[PET-MAD-S 1.6+D3(BJ) (machine-learned potential)] MoW2S6 (Cm), free-standing 2D crystal, 1 layer: cleavage energy = 0.50 J m-2
[r²SCAN+D3(BJ)] TiHfSe4 (C2/m), free-standing 2D crystal, 1 layer: cleavage energy = 0.38 J m-2
[rVV10] boron arsenide (Fmm2), free-standing 2D crystal, 1 layer: cleavage energy = 0.31 J m-2
[PBE+D3(BJ)] TiSSe (P63mc), free-standing 2D crystal, 2 layers: cleavage energy = 0.52 J m-2